Computed values

Calculations on the (0001) surface of Zr4AlSnC2 [P-6m2] (slab: large) with RPBE yield an E_ads(H) from RPBE of -1.30 eV.
With the study of a defect (r2SCAN, against HSE06's band edges), we obtain for Be on Ga's site in HgGa4P4Se [R3m] an E_form (mid-gap Fermi level, growth conditions favoring the defect) of 0.28 eV.
With r2SCAN, we obtain for Cu10MgSr [Pmmm, no. 47] an average volume per atom of 14.6 Å3/atom.
Experimentally, Cu2CdSnS4 (I-42m) has a density of 4.77 g/cm³ (tetragonal, calculated from X-ray cell). With r2SCAN+rVV10, we obtain for stannite Cu2CdSnS4 [I-42m] a D_calc of 4.83 g/cm³, an energy above the lowest-energy combination of other phases of 7 meV per atom and a cohesive energy E_c of 3.70 eV/atom.
Calculations on Au3PbPd4 [Fmmm, no. 69] with r2SCAN yield a D_calc of 15.04 g/cm³, an energy above the lowest-energy combination of other phases of 9 meV per atom, a cohesive energy E_c of 3.88 eV/atom and a total density of states (TDOS) at E_F of 0.31 per eV per atom.
Calculations on Ca2InN4P (110) [Pmn21, no. 31] with r2SCAN yield an ionization potential of 2.81 eV.
With HSE06, we obtain for Hf3O8Sr2 [C2/m, no. 12] a net magnetization of 0.00 μB/atom.
With HSE06, we obtain for AsN3Th3 [R3m, no. 160] a computed direct band gap of 1.65 eV.
Calculations on InNbO3 [R3m, no. 160] with HSE06 yield a computed direct band gap of 1.51 eV and a computed band gap with SOC of 1.26 eV.
With r2SCAN+rVV10, we obtain for the neutral V_Sn defect in S4Sn3 [C2/m, no. 12] a M_tot(with vacancy) − M_tot(pristine) of 0.00 μ_B.
With HSE06, we obtain for Bi5Nb3O15 [Pnc2, no. 30] a computed energy gap of 2.56 eV.
Calculations on Rb16K7Rh8SnCl48 [Cm] with HSEsol yield an average volume per atom of 32.0 Å3/atom.
With r2SCAN+rVV10, we obtain for SbSc2Se (001) [Pmmn, no. 59] a workfunction of 3.69 eV.
With r2SCAN, we obtain for Al2BDyFe2 [P4/mmm, no. 123] a D_calc of 6.43 g/cm³, an energy above the lowest-energy combination of other phases of 83 meV per atom and a total density of states (TDOS) at E_F of 0.47 per eV per atom.
Calculations on AlCo4Si3 [R3, no. 146] with r2SCAN yield a D_calc of 6.61 g/cm³, an energy above the lowest-energy combination of other phases of 21 meV per atom, a cohesive energy E_c of 5.04 eV/atom and a total density of states (TDOS) at E_F of 0.30 per eV per atom.
Calculations on Li2Mo3O12Zn2 [P-1, no. 2] with r2SCAN+U yield a ΔE_f of -2.01 eV/atom.
Calculations on Sc8Te [I4/mmm, no. 139] (face: (1 1 0)) with PBEsol yield a (110) surface energy (lowest-energy termination) of 0.85 J/m² and a work function of the most stable (110) termination of 3.05 eV.
With r2SCAN, we obtain for O6Pb2SbTm [C2/c, no. 15] a ΔE_f of -2.11 eV/atom.
Calculations on bismuth triazide (010) [P-1, no. 2] with HSE06, as a correction to r2SCAN+rVV10 yield an ionisation energy calculated with HSE06 of 7.57 eV and an EA (HSE06, most stable surface) of 4.27 eV.
Calculations on Ca7O48Si8SnTe8 [P312, no. 149] with r2SCANh yield an average volume per atom of 11.9 Å3/atom.
Calculations on InMn7N2 [P4/mmm, no. 123] with r2SCAN yield a surface energy of the most stable facet and termination of 1.10 J/m².
Calculations on Hf4C3N [R-3m] with r2SCAN+rVV10 yield a G-modulus of 205 GPa and a Young's modulus E of 486 GPa.
With a hydrogen-like model (on r2SCAN+rVV10's band mass), we obtain for the Sn_Sb defect in BiSb7Te12 [C2/m, no. 12] (remark: a hydrogen-like estimate) an acceptor level above the VBM of 0.00 eV and a min(E_T − E_V, E_C − E_T) for the deepest defect level of 0.00 eV.
With r2SCAN, we obtain for Ca2Rh12Sn7 [P-6] a ΔE_f of -0.47 eV/atom.